First-principles data

[DFT-r2SCAN] Y3Al11 (space group No. 71): Al–Al nearest-neighbor distance = 2.58 Å, Y–Al nearest-neighbor distance = 3.12 Å
[r2SCAN+rVV10] Mo3Se4S2 (space group No. 156): electron effective mass in the ab plane = 0.41 mₑ
[DFT-r2SCAN] ordered Sr0.5Ca0.5Ge (space group No. 26): V_zz at the Sr nucleus = 3.82 ×10²¹ V/m², η_Q(Sr) = 0.10, absolute value of eQV_zz/h at the strontium nucleus = 28.2 MHz, position of the highest-frequency peak in the strontium NQR spectrum = 4.69 MHz, V_zz at the Ca nucleus = 1.86 ×10²¹ V/m², η_Q(Ca) = 0.27
[DFT-r2SCAN] Y2RuInC (space group No. 123): V_zz at the In nucleus = -6.95 ×10²¹ V/m², η_Q(In) = 0.00, absolute value of eQV_zz/h at the indium nucleus = 130 MHz, position of the highest-frequency peak in the indium NQR spectrum = 21.6 MHz, V_zz at the C nucleus = -3.26 ×10²¹ V/m², η_Q(C) = 0.00
[r2SCAN+U] NaFeP2O8 (space group P-1): average net Bader charge per Na atom = 0.91 e, average net Bader charge per Fe atom = 2.09 e, average net Bader charge per P atom = 3.86 e, average net Bader charge per O atom = -1.34 e
[DFT-HSE06] Ba2Sb4SiS10 (space group P42/mbc): computed band gap = 2.08 eV
[r2SCAN+U] Mn4OF8 (space group No. 9): V_zz at the O nucleus = -8.66 ×10²¹ V/m², η_Q(O) = 0.31, absolute value of eQV_zz/h at the oxygen nucleus = 5.36 MHz, position of the highest-frequency peak in the oxygen NQR spectrum = 1.58 MHz
[DFT-r2SCAN] LaScPt2Al (space group I-4m2): real dielectric function ε_1(633 nm) = -2.5, ε″(633 nm) = 14